compound  symmetry  theory  mean distance from Ti to its 14 nearest neighbours [Å]
Ti2NbMo3  C2/m  r2SCAN  2.962